Calculated properties

a-Ta2O5-TiO2 (molar ratio 43.9:56.1) by r2SCAN+rVV10 (remark: a learned potential made the glass) → mean Born charge (O) -2.59 e, mean Born charge (Ta) 6.43 e, mean Born charge (Ti) 5.19 e
a-HfO2-TeO2 (42 mol% HfO2, balance TeO2) by r2SCAN+rVV10 (remark: a learned potential made the glass) → mean Born charge (Hf) 5.12 e, mean Born charge (O) -2.26 e, mean Born charge (Te) 4.05 e
a-SiO2-TeO2 (26 mol% TeO2, balance SiO2) by r2SCAN+rVV10 (remark: a learned potential made the glass) → mean Born charge (O) -1.78 e, mean Born charge (Si) 3.45 e, mean Born charge (Te) 3.83 e
a-Se50As35Ge15 by r2SCAN+rVV10 (remark: a learned potential made the glass) → mean Born charge (As) 0.83 e, mean Born charge (Ge) 2.35 e, mean Born charge (Se) -1.30 e
a-SnO2-ZnO-Al2O3-Ga2O3 (molar ratio 49.7:32:14.8:3.6) by r2SCAN+rVV10 (remark: a learned potential made the glass) → mean Born charge (Al) 2.89 e, mean Born charge (Ga) 2.97 e, mean Born charge (O) -2.00 e, mean Born charge (Sn) 3.97 e, mean Born charge (Zn) 2.17 e
a-Ta2O5-TiO2-GeO2-HfO2 (molar ratio 35.1:28.4:27:9.5) by r2SCAN+rVV10 (remark: a learned potential made the glass) → mean Born charge (Ge) 3.95 e, mean Born charge (Hf) 5.25 e, mean Born charge (O) -2.36 e, mean Born charge (Ta) 6.07 e, mean Born charge (Ti) 4.95 e
a-HfO2-SiO2-ZrO2 (31 mol% SiO2 and 22 mol% ZrO2, balance HfO2) by r2SCAN+rVV10 (remark: a learned potential made the glass) → mean Born charge (Hf) 4.82 e, mean Born charge (O) -2.23 e, mean Born charge (Si) 3.54 e, mean Born charge (Zr) 4.89 e
a-Ga2O3-GeO2-WO3-ZnO (molar ratio 17.6:35.3:23.5:23.5) by r2SCAN+rVV10 (remark: a learned potential made the glass) → mean Born charge (Ga) 3.07 e, mean Born charge (Ge) 3.49 e, mean Born charge (O) -1.82 e, mean Born charge (W) 4.79 e, mean Born charge (Zn) 2.29 e